DFT results

glassy InGaZnO₄, Zn atom (bonded to 4 O; 2.95 Å from the defect) at interstitial H (charge -1; as H on metal; nearest metals Zn at 1.7 Å, Ga at 1.8 Å, Zn at 2.7 Å, Ga at 2.9 Å and Zn at 3.0 Å) / r²SCAN (remark: such values missed their lab check; a learned potential made the glass; usually not the lowest form at this charge) / ⁶⁷Zn NMR quadrupolar coupling parameter C_Q -20.6 MHz / quadrupolar asymmetry parameter ηQ 0.64
[MoOF₅]⁻ anion in water, octahedral, singlet / ωB97M-V/SMD//B3LYP-D4 with no outer waters / intrinsic atomic orbital partial charge on molybdenum 2.18 e / mean q_IAO per F ligand -0.54 e / q_IAO(O_oxo) -0.47 e